At the DFT (r2SCAN) level, CaPbTi₂O₅S (Amm2, No. 38) shows a ΔE_f of -2.69 eV/atom.
At the DFT (r2SCAN) level, TiSi2O6 (C2/c) (remark: doubtful) shows a hole effective mass (harmonic mean over directions) of 2.241 m₀.